Calculated properties

Formula, Symmetry, System, Functional, Remark, Result
CaBi2Ta2O9, Cmc21, -, DFT-HSE06, -, calculated E_g^dir 4.22 eV; calculated band gap with SOC 4.09 eV; volumetric mass density 8.46 g/cm3; E_hull (compound itself excluded from the hull) -19 meV atom⁻¹
monoclinic Br3 Y2, No. 12, -, vdW-DF3-opt2, -, E_form -1.6 eV/atom
tetragonal Cu2 Hg1 O4, No. 88, -, r²SCAN+rVV10, -, bulk elastic modulus 149 GPa
hexagonal C1 Pd1 V2, No. 194, -, DFT-r2SCAN, -, magnetization M 0.0 Bohr magnetons per atom
orthorhombic Nb1 P1 Zr1, No. 62, -, DFT-r2SCAN, -, E_form -1.2 eV/atom
CaCu2O4, I41/a, (101) surface, DFT-r2SCAN, may be polar, surface energy 1.6 J/m²
orthorhombic Nb1 Pt1 Te5, No. 63, (010)-oriented surface, r²SCAN+rVV10, -, E_vac − E_F 4.9 eV
hexagonal Al1 Mg1 Y1, No. 189, (11-20)-oriented surface, DFT-r2SCAN, -, surface energy 1.2 J/m²
tetragonal H2 S3 Si2, No. 114, -, r²SCAN+rVV10, -, bulk elastic modulus 13 GPa
MnFe7, I4/mmm, interstitial F, DFT-r2SCAN, -, partial atomic volume of a single added F atom 14.1 Å³; change in total cell magnetisation on addition of one fluorine atom 1.71 μ_B
orthorhombic B2 Ga1 Mn2, No. 65, -, DFT-r2SCAN, -, magnetization M 0.0 Bohr magnetons per atom
orthorhombic Fe1 Ga1 Ge1, No. 70, -, DFT-r2SCAN, -, largest site-resolved magnetic moment 2.09 μ_B; spontaneous magnetization 0.52 T; unsigned degree of spin polarisation at E_F 19 %; energy of the lowest non-ferromagnetic order relative to the ferromagnetic state 15 meV per magnetic atom